Calculated properties

HISS gives CsBr3 [Pnma] a theoretical minimum direct energy gap of 4.099 eV.

TASK predicts that Ag substituting for Pd in PdNiCuSn [Pmmm] (12.5% Ag) has an electronic density of states near the Fermi level (within about 0.4 eV) of 0.404 states/eV per atom.

PBEsol gives NaLi2LaP2 [P-3m1] an E_f of -0.94 eV/atom.

HISS predicts that AuBiO2 [P21/m] has a theoretical band-gap energy of 2.14 eV.

LDA predicts that MoAl5 [C2/c] has an electronic density of states near the Fermi level (within about 0.4 eV) of 0.270 states/eV per atom.

r2SCAN+D3(BJ) gives the (11-20) face of ScInO [R-3m] (t_film = 10.3 Å) a work function of 3.01 eV.

HISS gives the (110) surface of Fe4Pt [I4/m] (13.8 Å film) an electronic density of states near the Fermi level (within about 0.2 eV) of 0.267 states/eV per atom, a spin polarization around the Fermi energy of -11.07 % and a largest local spin magnetic moment μ_spin of 3.418 μ_B.

LDA gives YCoSb2 [P4/nmm] (remark: doubtful: it includes the strain energy of another functional's geometry) an E_f of -0.65 eV/atom.

r2SCAN+SOC gives La8P3Se5 [R-3m] an electronic density of states near the Fermi level (within about 0.4 eV) of 0.424 states/eV per atom.

HSE06+D3(BJ) predicts that the (110) surface of RbKBrI [P4/mmm] (13.8 Å film) has a theoretical band-gap energy of 5.08 eV.

OFR2 gives In_Al (site 1 of 3) in Ca2MgAu3Al4 [C222] (1 out of 12) an electronic density of states near the Fermi level (within about 0.4 eV) of 0.490 states/eV per atom.

PBEsol predicts that Ni6Co4CuAl [Imm2] has an electronic density of states near the Fermi level (within about 0.4 eV) of 1.123 states/eV per atom, a spin polarization around the Fermi energy of -58.51 %, a largest local spin magnetic moment μ_spin of 1.654 μ_B and a ΔH_mix relative to Ni6Cu5Al (Immm) and Ni6Co5Al (Immm) of 21.38 meV atom⁻¹.